- ordered Cd0.5Zn0.5Te in I-42d, No. 122, carriers: holes: full matrix elements in PBEsol, on HSE06's bands mobility of holes computed using the full matrix elements 130 cm2/V·s